DFT results

Crystal	Symmetry	System	experiment	Theory	Remark	E_vac − E_VBM [eV]
hexagonal zinc telluride	P63mc	(11-20) slab, 12.8 Å film	ZnTe (F-43m): ionisation energy 5.79 eV	DFT-PBE	-	5.19
ordered Sn0.5Ge0.5SSe	Pm	2D sheet, 2 layers	-	rev-vdW-DF2	doubtful	5.85
WTeS	C2/m	sheet, 1 layer	-	rev-vdW-DF2	-	5.00
ordered In0.5Ga0.5Sb	P3m1	(11-20) slab, 8.9 Å film	-	DFT-PBE	-	4.63
stishovite (silica)	P42/mnm	(001) slab, 6.7 Å film	SiO2 (amorphous): ionisation energy 9.4 eV	DFT-PBEsol	-	6.84
β-Ge3N4	P63/m	(0001) surface, 4.6 Å film	-	DFT-PBEsol	-	6.13
ordered Sn0.5Ge0.5Se0.5Te0.5	Pmc21	2D sheet, 3 layers	-	rev-vdW-DF2	doubtful	4.42
ScBiSSeTe	-	neutral tellurium-on-sulfur antisite defect (next to 2 Bi and 4 Sc) in a sheet, 20-atom cell	-	DFT (LDA)	doubtful	5.73
BiSbSTe2	R3m	2D sheet, 1 layer	-	HSE06@PBE	doubtful	5.29
zirconium silicon selenide	P4/nmm	(100) slab, 7.2 Å film	-	DFT-PBE	-	4.72
BiSbSe3	R3m	2D sheet, 3 layers	-	HSEsol	doubtful	5.68
ordered In0.5Al0.5P0.5As0.5	R3m	(11-20) slab, 4.1 Å film	-	RPBE+D3	-	5.49